First-principles data

Q: What does r²SCAN give for CdCr2VO6 (R3) (+3% uniaxial strain along [11-20], other dimensions held) (remark: doubtful: the cells may differ in a second way, such as a distortion that only some of them made, so their differences needn't come from the stated change)?
A: The mean distance to the nearest neighbour is 1.967 Å and the shortest distance from O to its first shell of neighbours is 1.836 Å.

Task: estimate the revPBE0 result for BeAs2 (C2/c) (at 12 GPa).
Answer: calculated band gap 1.65 eV